| Crystal | Case | Theory | Remark | Result |
|---|---|---|---|---|
| 4H-SiC | C-Ti pair (CSi–TiSi), 4H polytype, 0 charge state, Si site with 4 C neighbors at 1.88–1.89 Å | r2SCAN | - | Bader atomic charge at a single C site (distance to defect centre: 1.0 Å) -1.77 e; Bader atomic charge at a single C site (distance to defect centre: 1.5 Å) 0.10 e; Bader atomic charge at a single C site (distance to defect centre: 2.2 Å) -2.01 e; Bader atomic charge at a single C site (distance to defect centre: 2.3 Å) -2.02 e; Bader atomic charge at a single C site (distance to defect centre: 2.5 Å) -2.51 e; Bader atomic charge at a single C site (distance to defect centre: 2.6 Å) -2.50 e |
| amorphous HfO2 with 6.7 OH per nm² | C atom (bonded to 3 H and F) of intact adsorbed CH3F, coverage 0.84 per nm² | r2SCAN on r2SCAN+rVV10 geometries | one small patch, and a learned potential made the glass | C Bader charge (ground state) 0.48 e |